crystal & space group & theory & result \\
\hline
T-YTaO4 & I41/a & r2SCAN shifted to the HSE06 gap & refractive index for 589 nm light polarised normal to the c axis 2.07; refractive index nc at 589 nm 2.01 \\
C7H6AuCl3N2 & Cc, monoclinic & r2SCAN+rVV10 shifted to the HSE06 gap & n at 589 nm along the indicatrix axis 51° from the crystallographic c axis 1.89; refractive index n at 26° from [100] (λ = 589 nm) 2.16; real part of the refractive index for E ∥ b at 589 nm 2.26 \\